DFT results

Formula; Functional; Remark; Inter-site standard deviation of the occupied defect-state Kohn-Sham eigenvalue, charge -1 [eV]
V_O filled by one H in amorphous Ga-Sn-O, Ga:Sn = 1:1; DD-PBE0; "a learned potential made the glass; not checked against measurements; leaves out levels buried in the valence band; some of its traps are shallow in r2SCAN, and may ionise in a larger cell"; 0.36
V_O filled by one H in amorphous In-Ga-O, In:Ga = 1:2; DD-PBE0; "a learned potential made the glass; not checked against measurements; leaves out levels buried in the valence band; some of its traps are shallow in r2SCAN, and may ionise in a larger cell"; 0.37